r2SCAN+rVV10 run on hexagonal BeO (112̄0) on top of sillenite Bi₁₂GeO₂₀ (100) finished: ideal work of separation (W_sep) = 1.02 J/m2, interfacial dipole energy = 1.87 eV
r2SCAN+rVV10 run on B20 PdGa (111) on top of tetragonal Sn (101) finished: ideal work of separation (W_sep) = 2.01 J/m2, minimum atom–atom distance between film and substrate = 2.63 Å, ΔΦ (PdGa relative to Sn) = 0.68 eV
r2SCAN+rVV10 run on CdCl(OH) homobilayer finished: work of adhesion (Wad) = 0.239 J/m2
r2SCAN+rVV10 run on Si₃N₄ (101̄0) (α-silicon nitride structure) with a Sb (0001) overlayer (remark: this method failed its lab check) finished: separation work = 0.37 J/m2, W_adh (upper limit 2 × metal surface energy) = 0.37 J/m2, contact angle = 76 deg
r2SCAN+rVV10 run on C15 ZrW₂ (100) on top of tetragonal NbAs (001) (remark: the work of separation and contact potential missed their lab checks) finished: ideal work of separation (W_sep) = 3.35 J/m2, ΔΦ (ZrW₂ relative to NbAs) = -0.27 eV
r2SCAN+rVV10 run on C (0001) (graphite structure) with an Os (0001) overlayer (remark: this method failed its lab check) finished: separation work = 0.52 J/m2, W_adh (upper limit 2 × metal surface energy) = 0.52 J/m2
r2SCAN+rVV10 run on fluorite CaF₂ (110) on top of orthorhombic SrBi₂Ta₂O₉ (100) finished: ideal work of separation (W_sep) = 0.61 J/m2, interfacial dipole energy = 0.43 eV
r2SCAN+rVV10 run on I4/mcm Ba3SiO5(110) on Pnnm RuP2(010) finished: ideal work of separation (W_sep) = 0.72 J/m2, interfacial dipole energy = -4.52 eV
r2SCAN+rVV10 run on tetragonal NbAs (001) on top of tetragonal TiGa₃ (001) (remark: the work of separation and contact potential missed their lab checks) finished: ideal work of separation (W_sep) = 2.11 J/m2, ΔΦ (NbAs relative to TiGa₃) = 0.04 eV
r2SCAN+rVV10 run on Al3Sc(111) on Mo2C(101) (ζ-Fe2N structure) (remark: this method failed its lab check) finished: separation work = 3.31 J/m2, W_adh (upper limit 2 × metal surface energy) = 3.03 J/m2, contact angle = 0 deg
r2SCAN+rVV10 run on tetragonal Pb₂ZrTiO₆ (100) [perovskite (110)] on top of orthorhombic Na₂S₅ (110) finished: ideal work of separation (W_sep) = 0.36 J/m2
r2SCAN+rVV10 run on ferroelectric orthorhombic ZrO₂ (100) on top of SiO₂ (001) [P4₃2₁2] finished: ideal work of separation (W_sep) = 2.45 J/m2, interfacial dipole energy = -0.80 eV
r2SCAN+rVV10 run on trigonal Cs₂PtC₂ (112̄0) on top of cubic In₂O₃ (100) finished: ideal work of separation (W_sep) = 1.20 J/m2
r2SCAN+rVV10 run on chalcopyrite MgGeAs₂ (001) on top of rhombohedral Ba₂BiSbO₆ (011̄2) finished: ideal work of separation (W_sep) = 1.45 J/m2, interfacial dipole energy = 1.25 eV
r2SCAN+rVV10 run on orthorhombic Pb₃O₄ (110) on top of cubic Si (111) finished: ideal work of separation (W_sep) = 1.61 J/m2, interfacial dipole energy = -0.60 eV
r2SCAN+rVV10 run on Cmcm TaB(010) on Fm-3m RaF2(111) (remark: this method failed a lab check: work of separation) finished: ideal work of separation (W_sep) = 0.80 J/m2
r2SCAN+rVV10 run on I41md NbP(001) on R-3c AlF3(10-14) (remark: this method failed a lab check: work of separation) finished: ideal work of separation (W_sep) = 0.19 J/m2
r2SCAN+rVV10 run on tetragonal AgLaOS (001) on top of cubic ScN (100) finished: ideal work of separation (W_sep) = 0.95 J/m2, interfacial dipole energy = 1.36 eV
r2SCAN+rVV10 run on cubic ZnS (110) on top of monoclinic ZnSiO₃ (100) finished: ideal work of separation (W_sep) = 0.77 J/m2, interfacial dipole energy = 1.32 eV
r2SCAN+rVV10 run on orthorhombic BaAu₂P₄ (001) on top of cubic ZnS (110) finished: ideal work of separation (W_sep) = 0.77 J/m2, interfacial dipole energy = -0.64 eV
r2SCAN+rVV10 run on Pna21 MgSiN2(120) on R3m Ga3PO7(11-20) finished: ideal work of separation (W_sep) = 2.61 J/m2, interfacial dipole energy = -0.51 eV
r2SCAN+rVV10 run on tetragonal ZrO₂ (001) on top of cubic MgAl₂O₄ (100) finished: ideal work of separation (W_sep) = 2.14 J/m2, interfacial dipole energy = 0.80 eV
r2SCAN+rVV10 run on P63/mcm Zr5Al3C(0001) on Fm-3m Li2O(111) (remark: this method failed a lab check: work of separation) finished: ideal work of separation (W_sep) = 0.79 J/m2
r2SCAN+rVV10 run on tetragonal NbAs (001) on top of cubic PtP₂ (100) (remark: this method failed a lab check: work of separation) finished: ideal work of separation (W_sep) = 2.02 J/m2
r2SCAN+rVV10 run on GaNH₃F₃ homobilayer finished: work of adhesion (Wad) = 0.441 J/m2, interfacial shear stiffness = 21.3 GPa/nm
r2SCAN+rVV10 run on LiAlO₂ (100) (γ-LiAlO2 structure) with a Fe (110) overlayer (remark: this method failed a lab check: a work of adhesion's change between two substrates) finished: separation work = 1.21 J/m2, W_adh (upper limit 2 × metal surface energy) = 1.21 J/m2
r2SCAN+rVV10 run on hexagonal Pd₂Si (101̄0) on top of scheelite-type CaZnF₄ (101) (remark: this method failed a lab check: work of separation) finished: ideal work of separation (W_sep) = 0.96 J/m2
r2SCAN+rVV10 run on orthorhombic Sc₂S₃ (001) on top of cubic C (110) finished: ideal work of separation (W_sep) = 1.10 J/m2, interfacial dipole energy = -0.63 eV
r2SCAN+rVV10 run on cubic BaTe (100) on top of rhombohedral LaAlO₃ (011̄2) finished: ideal work of separation (W_sep) = 0.64 J/m2, interfacial dipole energy = 1.32 eV
r2SCAN+rVV10 run on monoclinic MoO₂ (100) on top of cubic ZnAl₂O₄ (111) (remark: this method failed a lab check: work of separation) finished: ideal work of separation (W_sep) = 1.34 J/m2
r2SCAN+rVV10 run on monoclinic Ni₃Sn₄ (100) on top of orthorhombic BaCO₃ (001) (remark: this method failed a lab check: work of separation) finished: ideal work of separation (W_sep) = 0.37 J/m2
r2SCAN+rVV10 run on tetragonal NbAs (001) on top of trigonal CaZn₂As₂ (0001) (remark: this method failed a lab check: work of separation) finished: ideal work of separation (W_sep) = 0.83 J/m2